Computed values

compound  space group  system  theory  remark  result
Au2RhY(100) slab  I-4m2, #119  6.2 Å film  HSE06 hybrid DFT  -  near-Fermi-level density of states (DOS, window half-width ≈ 0.2 eV) 0.413 states/eV per atom
Au4Pd2Ba(101) slab  I4/mmm, #139  12.9 Å film  BEEF-vdW  doubtful  near-Fermi-level density of states (DOS, window half-width ≈ 0.2 eV) 0.341 states/eV per atom
ZnPt5Rh4(101) slab  P4/mmm, #123  8.1 Å film  WC  -  near-Fermi-level density of states (DOS, window half-width ≈ 0.2 eV) 1.583 states/eV per atom
Pt8Nb(001) slab  I4/mmm, #139  7.8 Å film  DFT (PBEsol)  -  near-Fermi-level density of states (DOS, window half-width ≈ 0.2 eV) 1.062 states/eV per atom
ordered In0.5Al0.5S  I4/mcm, #140  -  DFT (PBEsol)  -  near-Fermi-level density of states (DOS, window half-width ≈ 0.2 eV) 0.057 states/eV per atom; modulus of rigidity (Hill average) 26.88 GPa; modulus of elasticity (Hill average) 66.00 GPa; elastic stiffness constant C11 74.27 GPa; elastic stiffness constant C12 24.50 GPa; elastic stiffness constant C13 11.66 GPa
Au3Hf2  I4/mmm, #139  -  DFT (PBEsol)  -  near-Fermi-level density of states (DOS, window half-width ≈ 0.2 eV) 0.705 states/eV per atom
Ru2WSi  -  slab model of the (110) surface, about 8 Å thick (on the ordered crystal's own axes), with Co for the outermost Ru  DFT (PBEsol)  -  near-Fermi-level density of states (DOS, window half-width ≈ 0.2 eV) 0.753 states/eV per atom
Zr2Ge  -  slab model of the (101) surface, about 10 Å thick, with Fe for the outermost Ge  DFT-LDA  -  near-Fermi-level density of states (DOS, window half-width ≈ 0.2 eV) 0.951 states/eV per atom
NiScMg  P4/mmm, #123  -  r2SCAN meta-GGA  -  near-Fermi-level density of states (DOS, window half-width ≈ 0.2 eV) 0.647 states/eV per atom
Hf3RhCo2Al3  P-62m  -  HSE12s  -  near-Fermi-level density of states (DOS, window half-width ≈ 0.2 eV) 0.329 states/eV per atom
Co2Fe2Mn3(11-20) slab  R3m, #160  6.0 Å film  r2SCAN meta-GGA  -  near-Fermi-level density of states (DOS, window half-width ≈ 0.2 eV) 0.925 states/eV per atom; spin polarization around the Fermi energy -6.63 %; max. atomic spin moment m_s 3.835 μ_B
Ga2PtMgSr(100) slab  Imm2, #44  6.5 Å film  DFT (PBEsol)  -  near-Fermi-level density of states (DOS, window half-width ≈ 0.2 eV) 0.625 states/eV per atom
Pt4Au5  I4/mmm  -  AM05  -  near-Fermi-level density of states (DOS, window half-width ≈ 0.2 eV) 0.769 states/eV per atom
Ta8Zn  I4/mmm  (100) surface, 9.6 Å film  r2SCAN meta-GGA  -  near-Fermi-level density of states (DOS, window half-width ≈ 0.2 eV) 0.721 states/eV per atom
NbFeIrAl  F-43m  -  optPBE-vdW  -  near-Fermi-level density of states (DOS, window half-width ≈ 0.2 eV) 0.497 states/eV per atom; mean Fermi speed 2.774 10⁵ m/s; spin polarization around the Fermi energy 88.35 %; max. atomic spin moment m_s 1.084 μ_B
Ga2In2Mg7(100) slab  C2/m, #12  6.8 Å film  HSE06 hybrid DFT  -  near-Fermi-level density of states (DOS, window half-width ≈ 0.2 eV) 0.364 states/eV per atom
In3Sb2  P-3m1, #164  -  DFT (PBEsol)  -  near-Fermi-level density of states (DOS, window half-width ≈ 0.2 eV) 0.361 states/eV per atom
RuTi3Zr2N6(010) slab  C2/m, #12  9.2 Å film  r2SCAN meta-GGA  -  near-Fermi-level density of states (DOS, window half-width ≈ 0.2 eV) 0.617 states/eV per atom
Pt4Rh4Ru  -  slab model of the (100) surface, about 8 Å thick (on the ordered crystal's own axes), with Pd for the outermost Pt  HSE06 hybrid DFT  -  near-Fermi-level density of states (DOS, window half-width ≈ 0.2 eV) 0.753 states/eV per atom
gamma-Rh2SrAs2(100) slab  -  8.1 Å film  MGGAC  -  near-Fermi-level density of states (DOS, window half-width ≈ 0.2 eV) 0.324 states/eV per atom
ZnIr3Ru2(110) slab  P4/mmm, #123  5.7 Å film  r2SCAN meta-GGA  -  near-Fermi-level density of states (DOS, window half-width ≈ 0.2 eV) 1.109 states/eV per atom
Zn5Cu4Rh(101) slab  P4/mmm, #123  8.7 Å film  DFT (PBEsol)  -  near-Fermi-level density of states (DOS, window half-width ≈ 0.2 eV) 0.378 states/eV per atom
Al2Sc6O  Fm-3m, #225  -  r²SCAN+rVV10  -  near-Fermi-level density of states (DOS, window half-width ≈ 0.2 eV) 0.999 states/eV per atom
Cu2AgMg(100) slab  I4/mmm, #139  7.7 Å film  DFT-LDA  doubtful  near-Fermi-level density of states (DOS, window half-width ≈ 0.2 eV) 0.317 states/eV per atom
ScGeTe  P4/nmm, #129  -  DFT (PBEsol)  -  near-Fermi-level density of states (DOS, window half-width ≈ 0.2 eV) 0.475 states/eV per atom; modulus of rigidity (Hill average) 46.27 GPa; modulus of elasticity (Hill average) 114.9 GPa; elastic stiffness constant C11 138.2 GPa; elastic stiffness constant C12 57.42 GPa; elastic stiffness constant C13 41.83 GPa
MoZr2Mg  P4/mmm, #123  -  vdW-DF-cx  -  near-Fermi-level density of states (DOS, window half-width ≈ 0.2 eV) 0.972 states/eV per atom; mean Fermi speed 3.172 10⁵ m/s
Zn3TiSc2(110) slab  P4/mmm, #123  6.9 Å film  HSEsol  -  near-Fermi-level density of states (DOS, window half-width ≈ 0.2 eV) 0.747 states/eV per atom
Sc4ZrNi5  P4/mmm  (101) surface, 12.2 Å film  WC  -  near-Fermi-level density of states (DOS, window half-width ≈ 0.2 eV) 0.797 states/eV per atom
Rh4Pt  I4/m  (100) surface, 9.0 Å film  HSE06 hybrid DFT  -  near-Fermi-level density of states (DOS, window half-width ≈ 0.2 eV) 0.964 states/eV per atom
Zn5Ti2Si(100) slab  Pbam, #55  10.9 Å film  r2SCAN meta-GGA  -  near-Fermi-level density of states (DOS, window half-width ≈ 0.2 eV) 0.549 states/eV per atom
Mo2V3Nb2(10-11) slab  R-3m, #166  11.2 Å film  DFT (PBEsol)  -  near-Fermi-level density of states (DOS, window half-width ≈ 0.2 eV) 1.093 states/eV per atom
Au4RhSc5(110) slab  P4/mmm, #123  9.4 Å film  HSE06 hybrid DFT  doubtful  near-Fermi-level density of states (DOS, window half-width ≈ 0.2 eV) 0.534 states/eV per atom